| crystal | space group | system | measured | method | computed direct gap E_g,dir [eV] |
|---|---|---|---|---|---|
| SiGe | I-4m2 | +1% uniaxial strain along [110] | - | GW (G₀W₀@PBE) | 0.969 |
| Pb2AlNbO6 | P4/mmm | +2% uniaxial strain along [110] | - | HSE06@PBE | 2.413 |
| WMoSe4 | - | isolated sheet | - | GGA-PBE | 1.572 |
| Al2O3 | Cmc21 | - | Al2O3 (α, R-3c): band gap 8.8 eV (300 K) | GW (G₀W₀@PBE) | 7.091 |
| LaScTa2O8 | Cm | - | - | HSE | 5.338 |
| HfS2 | - | isolated sheet | - | RPBE | 2.151 |
| Sn2GeSiO8 | Pm | - | - | HSE | 3.336 |
| Sc2InN3 | C2/m | - | - | GGA-PBEsol | 1.256 |
| GeS | - | sheet, +1.5% biaxial strain in its plane | - | HSE06@PBE | 2.722 |
| AlGaAs2 | P-4m2 | +1.6% biaxial strain in the (001) plane | - | r²SCAN | 1.427 |
| Mg2SSe | P63mc | - | - | HSE | 3.800 |
| α-Li3N | - | +3% biaxial strain in the (10-10) plane | - | PBE0 | 2.687 |
| Cu2GaAlO4 | P-3m1 | - | - | WC | 1.940 |
| Ge3Si3N8 | Pm | -0.5% biaxial strain in the (100) plane | - | LDA | 3.516 |
| zincblende ZnSe | F-43m | -1.5% biaxial strain in the (001) plane | unstrained ZnSe (sphalerite, F-43m): band gap 2.58 eV (at Γ) | WC | 1.209 |
| ZrSi5N8 | I-4 | +0.75% biaxial strain in the (001) plane | - | LDA | 3.350 |
| In2BN3 | P3m1 | - | - | HSE06@PBE | 1.166 |
| Pb2ZrSnO6 | I4mm | on the lattice of Pb2ZrTiO6 | - | LAK | 3.480 |
| stannite Cu2HgGeS4 | I-42m | +2.25% biaxial strain in the (001) plane | unstrained Cu2HgGeS4 (high-temperature orthorhombic, Pmn21): band gap 1.6 eV | HSE03 | 0.695 |
| CuPt-ordered In2PAs | - | - | - | HSE06@PBE | 0.729 |
| Tl6NbAsSe8 | P-43m | -3% biaxial strain in the (001) plane, other dimensions held | - | HSE06@PBE | 1.458 |
| NaYC2O6 | C2 | - | - | r²SCAN | 5.310 |
| Zn3SSeTe | P3m1 | -1.5% biaxial strain in the (0001) plane | - | PBEsol+D3 | 0.213 |
| Zn2SSe | P-4m2 | - | - | r²SCAN | 2.174 |